Calculated properties

Q: What does SOGGA give for VTiHf2O8 in #47?
A: The spin polarisation near the Fermi level is 96.36 % and the maximum atom-resolved spin moment is 0.941 Bohr magnetons.